1. NbZrPb2O6 [Fm-3m, cubic]: MS2 (remark: doubtful: it includes the strain energy of another functional's geometry) formation energy -2.23 eV per atom
2. ordered W0.5Mo0.5S2 [Pm, monoclinic], nanosheet, 1 layer: PBE (remark: doubtful: it includes the strain energy of another functional's geometry) formation energy -0.86 eV per atom